RbO3F [R3m] was studied in GW (G0W0@PBEsol), where its computed band gap equals 5.50 eV.
Au2Ba [P6/mmm] was studied in DFT-PBEsol, where its phonon-limited resistivity at 300 K equals 18.9 μΩ cm.